DFT results

* Sb2Te3 in R-3m, substitutional As on the Te site (As_{Te}) (6-fold site), 16.7% As doping: PBE calculated E_LUMO − E_HOMO 0.000 eV
* InGaO3 in Cm, neutral In vacancy (4-fold site), 30-atom cell: HSE06@PBE calculated E_LUMO − E_HOMO 0.964 eV, total spin moment per cell 3 μ_B, maximum local spin moment 0.473 μ_B
* SnSi2Ge3 in P3m1, B substituting for Si (site 1 of 2), 12.5% B: LDA calculated E_LUMO − E_HOMO 0.000 eV
* beta-Sn3N4 in P63/m: revPBE+D3(BJ) calculated E_LUMO − E_HOMO 0.024 eV
* InGaSSe in R3m, Pb substituting for In, 1 in 7: LDA calculated E_LUMO − E_HOMO 0.000 eV
* Si6Ge5Sn in P3m1, neutral Si-site vacancy (V_{Si}) (site 2 of 6), 36-atom host supercell: LDA calculated E_LUMO − E_HOMO 0.000 eV
* Ge3Si7 in C2, neutral Si vacancy (site 3 of 4), 40-atom cell: LDA calculated E_LUMO − E_HOMO 0.000 eV
* WMoSe2Te2 in P3m1, neutral Te-site vacancy (V_{Te}) (next to 3 Mo), 24-atom host supercell: PBE0 (remark: doubtful: the run may have ended in a false, metastable or unconverged electronic or spin state) calculated E_LUMO − E_HOMO 0.000 eV, total spin moment per cell 0.500 μ_B, maximum local spin moment 0.144 μ_B
* InGaPAs in P3m1, substitutional Sn on the As site (Sn_{As}) (next to 3 Ga and 1 In), 25% Sn doping: PBE calculated E_LUMO − E_HOMO 0.000 eV
* BiSb5Te9 in P1, neutral Sb on the Te site (Sb_{Te}) (site 9 of 9), 30-atom host supercell: PBE+D3(BJ) calculated E_LUMO − E_HOMO 0.000 eV
* zincblende InN, substitutional Mn on the In site (Mn_{In}), sublattice concentration 1/16: AM05 calculated E_LUMO − E_HOMO 0.000 eV
* Ga3SbAs2 in P3m1, substitutional Ge on the Sb site (Ge_{Sb}) (site 1 of 2), 25% Ge doping: vdW-DF-cx calculated E_LUMO − E_HOMO 0.000 eV
* MgHg3Zn2O6 in P3m1: HSE06 calculated E_LUMO − E_HOMO 0.029 eV
* Ga2NP in P3m1, substitutional S on the N site (S_{N}) (site 1 of 2), sublattice concentration 1/8: r2SCAN calculated E_LUMO − E_HOMO 0.000 eV
* In8Te3Se3S2 in P3m1: PBE+D3(BJ) calculated E_LUMO − E_HOMO 0.165 eV
* Rb2ZnNiCl6 in P-3, substitutional Ba on the Rb site (Ba_{Rb}), sublattice concentration 1/6: LDA calculated E_LUMO − E_HOMO 0.000 eV
* Sr2NCl in R-3m, substitutional C on the N site (C_{N}), biaxial ε∥ = +1% on (0001), doping level 1/7: HSE06@PBE calculated E_LUMO − E_HOMO 1.368 eV, total spin moment per cell 1 μ_B, maximum local spin moment 0.197 μ_B
* Sc2AlN3 in Immm, substitutional Hg on the Al site (Hg_{Al}), biaxially strained by -1.5% in the (001) plane ({110} in cubic notation), substituted fraction 1/5: PBEsol calculated E_LUMO − E_HOMO 0.000 eV
* Mg2ZnO3 in P2/m, substitutional Au on the Zn site (Au_{Zn}), sublattice concentration 1/8: HSE06 calculated E_LUMO − E_HOMO 1.644 eV, total spin moment per cell 1 μ_B, maximum local spin moment 0.490 μ_B
* SnGe2Sb6S3Te9 in Cm, neutral Te vacancy (site 6 of 6), 42-atom cell: rVV10 calculated E_LUMO − E_HOMO 0.000 eV
* low cristobalite (SiO2), substitutional Ga on the Si site (Ga_{Si}), sublattice concentration 1/8: PBEsol calculated E_LUMO − E_HOMO 0.000 eV
* alpha-Ga2O3 in R-3c, substitutional N on the O site (N_{O}), 16.7% N doping: MS2 calculated E_LUMO − E_HOMO 1.090 eV
* SiGe7 in Amm2, neutral Ge-site vacancy (V_{Ge}) (site 2 of 5), 32-atom host supercell: GFN1-xTB (tight binding) calculated E_LUMO − E_HOMO 0.000 eV
* Bi2Sb2SeTe5, substitutional Ge on the Sb site (Ge_{Sb}) in a sheet, sublattice concentration 1/4: LDA calculated E_LUMO − E_HOMO 0.000 eV
* In3GaP4 in R3m, neutral In-on-P antisite (site 2 of 4), 32-atom cell: PBEsol+D3 calculated E_LUMO − E_HOMO 0.000 eV
* CdZnO2 in P3m1, substitutional Mg on the Zn site (Mg_{Zn}), 11.1% Mg doping: revPBE+D3(BJ) calculated E_LUMO − E_HOMO 0.271 eV
* CuPt-ordered InAlP2 in R3m, substitutional Ge on the P site (Ge_{P}) (next to 1 Al and 3 In), -2.4% (0001) biaxial strain ({111} of the parent cubic lattice), 25% Ge-doped: PBE calculated E_LUMO − E_HOMO 0.000 eV
* hexagonal Na3Bi in P63/mmc, neutral Na self-interstitial (Na_{i}), 24-atom host supercell: PBEsol calculated E_LUMO − E_HOMO 0.000 eV
* ZrSn2GeO8 in I-4, neutral Sn-site vacancy (V_{Sn}) (4-fold site), 24-atom host supercell: HSE06@PBE calculated E_LUMO − E_HOMO 1.887 eV, total spin moment per cell 4 μ_B, maximum local spin moment 0.411 μ_B
* CuCrS2 in R3m, neutral S-site vacancy (V_{S}) (4-fold site), 28-atom host supercell: PBEsol calculated E_LUMO − E_HOMO 0.175 eV
* Cd2Hg3Se2Te3 in Cm, Sb substituting for Se (next to 3 Cd and 1 Hg), 1 in 6: r2SCAN calculated E_LUMO − E_HOMO 0.000 eV
* In2GaAlN4 in I-4, substitutional Hg on the Ga site (Hg_{Ga}), sublattice concentration 1/4: PBE calculated E_LUMO − E_HOMO 0.000 eV